First-principles data

Sr6ScAl(BO3)6 [R-3], N on O's site, site 18f at 0.03 0.88 0.14, in the growth that favours it most
functional: r²SCAN with HSE06 band edges
formation energy E_f of the defect with charge +1 for a Fermi level at the top of the valence band: 1.56 eV
formation energy E_f of the defect with charge 0 for a Fermi level at the top of the valence band: 2.36 eV
formation energy E_f of the defect with charge -1 for a Fermi level at the top of the valence band: 5.21 eV

WMo (50% Mo) [Im3̄m, no. 229], random mixed crystal
functional: DFT (r2SCAN)
energy of mixing: 0.1 meV/atom
regular-solution coefficient of the mixing energy: 0.000 eV per shared site
mass per unit volume: 14.73 g/cm3
excess volume relative to Vegard's law: 0.0 %

AlBiS₃ (102̄) surface [P2₁/c, no. 14], S termination above Bi, from the bulk band edges
functional: r²SCAN+rVV10
ionisation energy: 5.76 eV

Ni₂SrGe (101̄0) surface [P6₃/mmc, no. 194], half a plane of Ge termination above SrNi₂
functional: DFT (r2SCAN)
electron work function: 3.83 eV

WSn₂O₅ (100) surface [P2₁/c, no. 14], O termination above Sn, from the bulk band edges
functional: r²SCAN+rVV10
ionisation energy: 5.85 eV

m-ZrO₂, Ca-Ga pair (Ca(Zr)–Ga(Zr))
functional: hybrid DFT (HSE06)
remark: the host may rearrange around Ca_Zr–Ga_Zr(-1)
metastable (-1/-2) CTL above the VBM: 2.07 eV
metastable (-1/-2) CTL below the CBM: 3.14 eV

α-quartz SiO₂ [P3₂21, no. 154], Hf-Li pair (Hf(Si)–Liᵢ)
functional: hybrid DFT (HSE06)
remark: the host may rearrange around Hf_Si–Li_i(-1); shallow levels aren't counted
minimum stable charge: -1 e

wurtzite AlN, Hf-H pair (Hf(Al)–Hᵢ)
functional: DFT (r2SCAN)
(+2/0) CTL above the VBM: 1.77 eV
(0/-1) CTL above the VBM: 4.84 eV

PdZnSrF₆ (101̄1) surface [P312, no. 149], F termination above F and Zn and, on the other side, F termination above F and Pd
functional: DFT (r2SCAN)
mean surface energy γ: 0.47 J/m2
occupied surface-state energy relative to the VBM: 0.51 eV
offset of the empty surface band minimum below the bulk CBM: 0.14 eV
directionally averaged mean tensile surface stress f: 0.9 N/m

downeyite (SeO₂), (110) surface, half a plane of O termination above Se, from the bulk band edges
functional: r²SCAN+rVV10
ionisation energy: 7.74 eV

In2Ti2O7 [C2/m], N on O's site, site 4i at 0.43 0 0.73
functional: r²SCAN with HSE06 band edges
(0/-1) CTL above the VBM: 2.09 eV
(0/-1) CTL below the CBM: 2.77 eV

SnCdAsP [I2₁2₁2₁, no. 24], C-on-As substitution (C(As)), growth conditions most conducive to defect formation
functional: r²SCAN+rVV10 with HSE06 band edges
defect formation energy at mid-gap: 2.78 eV

Bi₂Si₂O₇ [C2/m, no. 12], Bi self-interstitial (Biᵢ)
functional: hybrid DFT (HSE06)
(+3/+1) CTL above the VBM: 1.41 eV
(+3/+1) CTL below the CBM: 2.07 eV

Bi₄HfScCa₂ (001) surface [P2/m, no. 10], half a plane of Ca termination above 2 Bi
functional: r²SCAN+rVV10
specific surface energy: 1.03 J/m2

pseudocubic Si₃P₄ (100) surface [P4̄3m, no. 215], Si termination above 2 P, from the bulk band edges
functional: DFT (r2SCAN)
conduction band minimum below the vacuum level: 4.45 eV

Al₈HfSc₃ (0001) surface [R3m, no. 160], Sc termination above Al, Sc, 3 Al and Hf and, on the other side, 3 Al termination above Sc, Al and Hf
functional: DFT (r2SCAN)
mean surface energy γ: 1.45 J/m2
directionally averaged mean tensile surface stress f: 1.6 N/m